Calculated properties

| Compound | Space group | Case | Theory | Hole mass (harmonic mean over directions) [m_e] | Energy relative to the unstrained cell [meV/atom] | Uniaxial stress, positive in tension [GPa] |
|---|---|---|---|---|---|---|
| B2PAs | I-42d | +1.6% strain applied along the [001] axis | DFT-r2SCAN | 0.248 | 2.944 | 4.795 |